Calculated properties

When an ordered monolayer of the sulfonic acid C12H26O3S (R-SO3H → RSO3* + ½ H2, R = dodecyl) on bare Al(111) is calculated with rev-vdW-DF2 (remark: this kind of calculation missed its lab check), the most stable coverage by energy per molecule (among 3.63, 4.15 and 4.84) is 3.63 molecules/nm².
We ran r2SCAN+rVV10 on rev-vdW-DF2 geometries on an ordered monolayer of the amine C12H27N (R-NH2 → RNH2*, R = dodecyl) on clean alpha-Al₂O₃ (11̄02) (remark: this kind of calculation missed its lab check) and found that its more stable of the coverages 2.74 and 4.11 by energy per molecule is 4.11 molecules/nm².
When an ordered monolayer of the carboxylic acid C8H8O2 (R-COOH → RCOO* + ½ H2, R = benzyl) on bare Rh(111) is calculated with r2SCAN+rVV10 on rev-vdW-DF2 geometries (remark: this kind of calculation missed its lab check), the most stable coverage by energy per molecule (among 3.22, 4.02 and 4.6) is 4.02 molecules/nm².
We ran rev-vdW-DF2 on an ordered monolayer of the alkyne C10H18 (R-C≡CH → RCC* + ½ H2, R = octyl) on clean nickel (111) surface (remark: this kind of calculation missed its lab check) and found that its most stable coverage by energy per molecule (among 3.85, 4.81 and 5.5) is 3.85 molecules/nm².